DFT results

* tetragonal Ta-W-Mo compound TaWMo5 [I4mm]: HSE03 N(E) within ~0.4 eV of E_F 0.375 states/eV per atom
* rhombohedral Sr-Mg-Al compound Sr3MgAl8 [R3m], neutral Sr-on-Mg antisite, 48-atom simulation cell: HISS N(E) within ~0.4 eV of E_F 0.442 states/eV per atom
* tetragonal Sr-Pt-Al compound Sr3Pt4Al4 [I-42m], Ge incorporated on the Al sublattice, 1 in every 12 substituted: mBEEF N(E) within ~0.4 eV of E_F 0.423 states/eV per atom
* monoclinic strontium molybdenum carbide (SrMo8C9) [Cc], middle pair: HSE12 N(E) within ~0.4 eV of E_F 0.309 states/eV per atom